When the (100) face of Ba$_{2}$Sr$_{2}$P$_{2}$O [No. 139] (film thickness 9.6 Å) is calculated with r2SCAN+D4, the specific surface energy is 0.76 J m⁻².